[ωB97M-V/SMD//B3LYP-D4] Si–O bond cleavage in Si(OSiH3)F2-OSiH3 (a cluster model of SiO2) by NH3 in aqueous solution, associative attack at 1 molar etchant, with 3 more water molecules included explicitly (remark: this method missed its lab check): electronic energy of the reactant complex relative to the isolated reactants = -30.5 kJ/mol, electronic energy of transition state 1 (silicon–nitrogen bond formation) referenced to the infinitely separated reactants = -20.7 kJ/mol, electronic energy ΔE of the first intermediate (an adduct) with the separated reactants as zero = -64.3 kJ/mol, electronic energy of transition state 2, where the silicon–oxygen bond forms, relative to infinitely separated reactants = -43.0 kJ/mol, electronic energy of the adduct intermediate IM2 with respect to the separated reactants = -71.5 kJ/mol, ΔE_elec of the third TS (3 H transfers) relative to the isolated reactants = -34.4 kJ/mol
[HSE06 on r2SCAN geometries] amorphous InGaZnO4 with a low mass density of 5.53 g cm⁻³, O atom (bonded to 3 In and 1 Zn at 2.10 to 2.29 Å), quenched, defect-free, sample ID 5 (remark: such values missed their lab check; a learned potential made the glass): ¹⁷O QCC (C_Q) = 2.40 MHz
[transition-state theory on rev-vdW-DF2//r2SCAN+rVV10] bare TiN(100), reaction tBuCOOH → O2CtBu* + H* (by O-H scission, with the H going to the surface's N; tBuCOOH = pivalic acid), 1.16 nm² cell, gas at 10 Pa (remark: this method missed its lab check on sticking probabilities; no saddle was found; the product can fall back, so it assumes a further step that takes 1 s): log10 of the site-normalised net rate (s⁻¹) at 150 °C, parallel reactions not considered = 4.4, log10 of the site-normalised net rate (s⁻¹) at 250 °C, parallel reactions not considered = 2.0, log10 of the site-normalised net rate (s⁻¹) at 350 °C, parallel reactions not considered = -0.5, log10 of the site-normalised net rate (s⁻¹) at 450 °C, parallel reactions not considered = -2.3
[RPBE on rescaled r2SCAN geometries] TiSi2 (titanium disilicide) (Fddd), self-supporting film (orientation (001), thickness 1.7 nm), lattice parameters ordered a < b < c, thickness 8 atomic layers, top face covered with an ordered layer of adsorbed nitrogen at 5.1 atoms/nm², [1-10] transport at 300 K (remark: not checked against measurements; functionals differ widely on its moments): ballistic conductance per unit width for a Fermi level shift of -0.2 eV = 10.9 G₀/nm, ballistic conductance per unit width for a Fermi level shift of -0.1 eV = 10.5 G₀/nm, ballistic conductance per unit width for a Fermi level shift of +0.1 eV = 9.79 G₀/nm, ballistic conductance per unit width for a Fermi level shift of +0.2 eV = 10.5 G₀/nm
[r2SCAN on r2SCAN+rVV10 geometries] Si(100)-(2×1), with one OH and one H on each dimer, and every OH on the same side of the row: optical dielectric constant ε_∞ at the center of a thin slab, perpendicular to the surface = 11.3
[r2SCAN+rVV10] O-covered Rh(100) at a coverage of 20.9 O atoms/nm², starting from the clean surface, removal of one surface atom as Rh(g), surface area of 1.15 nm² per cell (remark: not checked against measurements; a rebuilt layer, which a real surface needn't reach; an upper bound; its electronic state is in doubt; r2SCAN+rVV10's magnetism here may be an artefact; this coverage is unstable against its neighbours, or a lower structure was missed): energy cost of removal at the easiest site found, with any ligands abstracted from the surface = 6.62 eV
[DFT-HSE06] zinc blende SiGe (F-43m), interstitial F atom, ordered alloy, lowest-energy configuration for each charge state (remark: not checked against measurements): algebraically smallest eigenvalue of P_ij, the elastic dipole tensor, in the -1 charge state with E_F at the valence-band edge (positive if the crystal expands) = 1.4 eV, intermediate principal component of the defect elastic dipole in charge state -1, Fermi energy at the valence-band maximum, positive for a defect that expands the host = 4.1 eV, largest eigenvalue of the defect force-dipole tensor at charge -1, with the Fermi level at the valence band edge (positive when the defect expands the lattice) = 4.1 eV
[RPBE//r2SCAN+rVV10] restructured pre-fluorinated wurtzite ZnO(10-10) carrying F, following adsorption of 6.0 HF nm⁻², reaction HF(g) → HF(surface, split or whole), surface area of 1.34 nm² per cell (remark: not checked against measurements; a rebuilt layer, which a real surface needn't reach): ΔE_r averaged over coverage from 0 to this value = -0.60 eV, average ΔE of reaction over the coverage range from 4.5 per nm² to the present coverage = -1.21 eV
[rev-vdW-DF2//r2SCAN+rVV10] a-SiO2 with an OH site density of 4.1 sites/nm², reaction [CH3O3S]* + HfCp(NMe2)3 → NMe2* + [CH3O3S]Hf(C5H5)(NMe2)2 (HfCp(NMe2)3 = (cyclopentadienyl)tris(dimethylamido)hafnium) at a full inhibitor layer of methanesulfonic acid (bound by MeSO3H + OH* → CH3SO3* + H2O; 3.4 per nm²), A = 1.45 nm² per cell (remark: not checked against measurements; an unconfirmed saddle; one patch of a glass that a learned potential made; the slab has a lower form): energy of the transition state with respect to the separated reactants = 0.75 eV, E_a from the adsorbed state = 1.43 eV
[RPBE on rescaled rev-vdW-DF2 geometries] S migration toward the interior of θ-CuAl2 at its Al-terminated (001) surface, 1.4 S atoms/nm², from its most stable site on the surface to that 2.15 to 5 Å deep (remark: not checked against measurements): overall energy barrier without zero-point correction = 3.73 eV
[DFT-r2SCAN] Bi5 La3 Mg1 (P63/mcm) (remark: without dispersion, so weakly bound layers or chains may lie too far apart): unit-cell parameter a = 9.866 Å, c lattice constant = 6.583 Å
[r2SCAN-D4//ωB97X-D3(BJ)] electron-attachment-induced fragmentation of vapor-phase ZrOCl into ZrO⁻ and neutral Cl (remark: not checked against measurements): thermochemical reaction threshold ΔE(0 K) = 3.88 eV
[transition-state theory on optB88-vdW//r2SCAN+rVV10] bare W(110), reaction HfCp2Me2 → Hf(C5H5)2Me* + Me* (HfCp2Me2 = bis(cyclopentadienyl)dimethylhafnium) at a full inhibitor layer of trimethoxy(propyl)silane (bound by Si(nPr)(OMe)3 → SiC5H13O2* + CH2O* + ½ H2; 2.0 per nm²), less one molecule per cell,, 1.48 nm² cell, gas at 10 Pa (remark: not checked against measurements; from a constrained structure, not a true saddle; the reference layer relaxed to a lower form; the true top may be higher; with estimated vibrations): activation energy of the reaction from the adsorbed state, from the local Arrhenius slope at 250 °C = 1.29 eV, log10(k/s⁻¹) from the adsorbed state at 250 °C = 0.7, base-10 logarithm of the reverse rate coefficient in s⁻¹ at 250 °C = 9.3, log10(forward TOF / s⁻¹) at 250 °C, without the back reaction = 0.5
[r2SCAN+rVV10] isolated Al2O3(001) slab of 6 cation layers built from the θ phase (C2/m), indexed on a 11.8 × 2.9 × 5.6 Å cell, 2×1 cell, with 1 × (O replaced by 2 F) on each face per 34 Å² cell (remark: not checked against measurements; the k-mesh can miss a band edge): bulk-referenced electron affinity (average of the two surfaces) = 3.02 eV
[optB88-vdW//rev-vdW-DF2] surface-bound SiH on the (111) facet of iridium, in-plane cell area 1.03 nm²: mean formation energy per adsorbate at 1.0 per nm², against SiH4(g) and H2(g) = -1.98 eV, mean formation energy per adsorbate at 3.9 per nm², against SiH4(g) and H2(g) = -1.89 eV, mean formation energy per adsorbate at 5.8 per nm², against SiH4(g) and H2(g) = -1.80 eV, mean formation energy per adsorbate at 7.8 per nm², against SiH4(g) and H2(g) = -1.71 eV, mean formation energy per adsorbate at 9.7 per nm², against SiH4(g) and H2(g) = -1.50 eV, mean formation energy per adsorbate at 10.7 per nm², against SiH4(g) and H2(g) = -1.36 eV
[B3LYP-D4/C-PCM] second intermediate in the aqueous cleavage of the Ge-O bond of Ge(OH)F2-OGe(OH)3 (a cluster model of GeO2) by water, 3 further explicit waters, in pure water, associative path; at this point: adduct: Ge-O bond distance (bond to the leaving group) = 1.830 Å
[optB88-vdW//r2SCAN+rVV10] a-Si3N4 slab terminated by NH2 (4.3 nm⁻²) and NH (4.3 nm⁻²), reaction Mo(MeCp)(CO)2(NO) → Mo(MeCp)(CO)(NO)* + CO (Mo(MeCp)(CO)2(NO) = dicarbonyl(methylcyclopentadienyl)(nitrosyl)molybdenum), A = 1.16 nm² per cell (remark: not checked against measurements; its edge-sharing tetrahedra may be unusually reactive; one patch of a glass that a learned potential made; the slab has a lower form): reaction energy before product desorption, relative to the separated reactants = -0.10 eV, overall energy change of reaction from isolated reactants to isolated products = 0.14 eV, by-product desorption energy = 0.24 eV
[scalar-relativistic Hartree-Fock] two-atom system of uncharged Na and Zn in free space, lowest electronic state found, classical scattering, repulsive part of the potential, vs. center-of-mass energy (remark: not checked against measurements): diffusion cross section at 100 eV = 2.81 Å², diffusion cross section at 300 eV = 1.65 Å², diffusion cross section at 1000 eV = 0.774 Å², diffusion cross section at 3000 eV = 0.354 Å²
[r2SCAN+rVV10] a-Ta2O5 with an OH site density of 4.7 sites/nm², bis(tert-butylimido)bis(dimethylamido)molybdenum adsorbed, A = 1.27 nm² per cell (remark: not checked against measurements; a lower, reacted state exists; crowded by its periodic images; one patch of a glass that a learned potential made; the slab has a lower form): E_ads of the molecule (negative = bound) = -1.92 eV
[binary-encounter-Bethe (BEB) theory on Hartree-Fock orbitals with an ωB97M-V threshold] gaseous c-C2H4O, name: ethylene oxide (remark: not checked against measurements): total electron-impact ionization cross section at 12 eV = 0.237 Å², total electron-impact ionization cross section at 15 eV = 0.768 Å², total electron-impact ionization cross section at 20 eV = 1.98 Å², total electron-impact ionization cross section at 30 eV = 4.06 Å², total electron-impact ionization cross section at 50 eV = 5.99 Å², total electron-impact ionization cross section at 70 eV = 6.54 Å²
[DFT-r2SCAN] sulfur on the Al sublattice at the Σ3 (111)[1-10] symmetric tilt grain boundary in RuAl with the CsCl structure, solute concentration per unit boundary area: 3.24 nm⁻²: d_min(S-Ru) = 2.30 Å, net atomic charge of the S solute from Bader analysis = -0.58 e, additional expansion perpendicular to the boundary plane vs. the clean boundary = 0.03 Å
[harmonic transition-state theory on r2SCAN+rVV10//rev-vdW-DF2] OH_ads → H_ads + O_ads on O-precovered Mo(110), with 10.7 × 10^14 O atoms/cm² already on the surface, in-plane cell area 1.12 nm² (remark: the same calculation in rev-vdW-DF2 missed its lab check on clean surfaces' barriers; the layer has a lower arrangement that the search missed): log10 of the forward rate constant in s⁻¹ at 200 °C = 0.9, log10 of the forward rate constant in s⁻¹ at 300 °C = 3.0, log10 of the forward rate constant in s⁻¹ at 400 °C = 4.6
[r2SCAN+rVV10] fluorinated m-ZrO2(001), with 7.5 bridging F per nm², after adsorbing 3.7 HF per nm², surface area of 1.07 nm² per cell: broken backbonds per supercell = 0.0
[DFT-HSE06] oxygen interstitial (O_i) in amorphous In-Ga oxide with In:Ga = 2:1, site whose relaxed geometry at charge 0 is a peroxide anion, neighbors In at 2.15 and 2.15 Å for one O, Ga at 1.93 Å and In at 2.30 Å for its partner, E_F at the bottom of the conduction band, ½O2 as reference (remark: a learned potential made the glass; not checked against measurements, and a related check on crystals missed; one site in one model): E_f (q = 0) = 1.18 eV, E_f (q = -2) = 0.16 eV
[rev-vdW-DF2] substitutional Sb on the Ga site in freestanding GaSe monolayer: most stable charge state for E_F at midgap = 0.00 e
[ωB97M-V//r2SCAN+rVV10] a-TiO2 with an OH site density of 4.1 sites/nm², reaction O-H* + TiCl4 → O-TiCl3* + HCl at a full inhibitor layer of butanethiol (bound by BuSH + OH* → C4H9S* + H2O; 2.7 per nm²), A = 1.46 nm² per cell (remark: not checked against measurements; one patch of a glass that a learned potential made; the separated products may be too high): overall energy change of reaction from isolated reactants to isolated products = -0.65 eV
[HISS] beta-carborundum, Si vacancy, M_tot = 2 μ_B at q = 0, M_tot = 3 μ_B at q = -1, metastable state at q = 0 (remark: may be a broken-symmetry spin state; such values missed their lab check): PL band width W(0 K) for electron capture by the 0 state = 0.32 eV, photoluminescence linewidth at 0 K for recombination of a valence-band hole with the defect in charge state -1 = 0.33 eV
[optB88-vdW//rev-vdW-DF2] Al–F bond cleavage in Al(N(CH3)2)2F* to give Al(N(CH3)2)2* and F* on the Al-terminated (110) surface of Al3Ta (remark: this method puts whole depositions too far uphill): Δ_rE for separately adsorbed species = 0.81 eV
[DD-r2SCAN] monoclinic hafnium dioxide, Au on the Hf site, net spin moment: 1 μB for charge +2, 0 μB for charge +1 (remark: such values missed their lab check): vertical luminescence energy for conduction-band electron capture, initial defect charge +2 = 4.58 eV
[r2SCAN ΔSCF] amorphous 1:1:4 indium-gallium-zinc oxide, O atom (of a hydroxyl; neighbours Zn at 2.06 Å (which has 3 O), In at 2.27 Å (6 O), In at 2.34 Å (6 O); H at 0.968 Å; 0.97 Å from the defect) at interstitial H (charge -1; as a hydroxyl; nearest metals Zn at 2.3 Å, In at 2.6 Å, Ga at 2.7 Å, In at 2.8 Å and Ga at 2.8 Å) (remark: a learned potential made the glass; it may ionize in a larger cell; metals trap two of the electrons, and in HSE06 such forms are almost never as stable as charge +1; without the cell's charged background, about 0.2 eV higher per unit of positive charge): E_B(O 1s) − ⟨E_B(O 1s, defect-free film)⟩ = 1.45 eV
[scalar-relativistic PBE0] two-atom system of uncharged P and Sc in free space, lowest state found, E(AB) − E(A) − E(B) (remark: not checked against measurements): interatomic potential energy U(r) at r = 1.6 Å = 3.569 eV, interatomic potential energy U(r) at r = 1.8 Å = -0.714 eV, interatomic potential energy U(r) at r = 2 Å = -2.449 eV
[ωB97M-V/C-PCM//B3LYP-D4 with no outer waters] formation of [Ru(C5H8NO4)(OH)(H2O)3]⁺ from [Ru(H2O)6]³⁺ and C5H7NO4²⁻ in aqueous solution with release of 2 H2O, ligand, in any protonation state: L-glutamate (remark: the same calculation in ωB97M-V/SMD missed its lab check): log K for binding at 25 °C = 57.6